Computed values

Q: What does r²SCAN give for an In atom (neighbours O at 2.10, 2.12, 2.14, 2.16, 2.20 and 2.49 Å; nearest metal Ga at 3.34 Å; 2.63 Å from the defect) at interstitial H (charge +1; as a hydroxyl; nearest metals Zn at 2.4 Å, Zn at 2.5 Å, In at 2.6 Å, In at 2.8 Å and Ga at 3.3 Å) in amorphous InGaZnO4 (cooled at 3 K/ps) (remark: such values missed their lab check, which had only other elements; a learned potential made the glass)?
A: The quadrupole coupling constant C_Q of ¹¹⁵In is 259 MHz and the EFG asymmetry parameter η is 0.41.